A surface O atom (bonded to H and Si, and to Hf of the adsorbate; level with the adsorbate-free surface's top heavy atom) beside the adsorbed product of the step Hf-O-H* + LaCp3 → Hf-O-La(C5H5)2* + CpH (earlier: HfCl4 binds at O-H and loses Cl as HCl, then H2O replaces the grafted group's Cl with OH, releasing HCl (three times)) on SiO2(101) (α-cristobalite, single SiOH: 4.9 nm⁻²) (coverage 0.61 × 10¹⁴ cm⁻²) was studied in r2SCAN ΔSCF on r2SCAN+rVV10 geometries (remark: its lab check passed, but had no case like this; the product may have lower forms), where its EB(O 1s) (adsorbate-free surface E_vac = 0, calibrated to one experimental line) equals 539.66 eV, its O 1s CLS relative to the substrate component equals 1.69 eV, its O 1s XPS shift due to initial-state effects, measured from the substrate's own peak equals 1.53 eV and its final-state contribution to the O 1s core-level shift relative to the substrate peak equals 0.16 eV.
Within PBEsol ΔSCF on r2SCAN+rVV10 geometries, a surface O atom (bonded to 3 Hf, and to Ru of the adsorbate; 1.4 Å below the adsorbate-free surface's top heavy atom; one of 2 alike) beside the adsorbed product of the step O-H* + RuCp2 → O-Ru(C5H5)* + CpH on monoclinic HfO2(-111) hydroxylated to 2.3 bridged and 2.3 terminal OH groups/nm² (coverage 0.76 × 10¹⁴ cm⁻²) (remark: its lab check passed, but had no case like this; the product may have lower forms) is found to have an EB(O 1s) (adsorbate-free surface E_vac = 0, calibrated to one experimental line) of 535.32 eV and an O 1s CLS relative to the substrate component of -0.02 eV.